| crystal | space group | case | method | result |
|---|---|---|---|---|
| Ba$_3$Cu$_4$Si$_2$ | C2/m, No. 12 | - | r2SCAN | unscreened plasma energy of free electrons 3.20 eV; least unscreened plasma energy over polarisations 1.63 eV; lowest plasmon 10.26 eV; plasmonic quality −ε1/ε2 at 633 nm 0.09; sunlight absorbed by an opaque piece 47 %; daylight through a 10 nm film 37 % |
| Eu$_2$CrO$_3$ | Immm, No. 71 | Mössbauer hyperfine parameters of 151Eu | r2SCAN | isomer shift against EuF3 (Eu) -9.0 mm/s; quadrupole coupling (Eu) -5.29 mm/s; field gradient Vzz (Eu) -4.21 ×10²¹ V/m²; field gradient's asymmetry (Eu) 0.50 |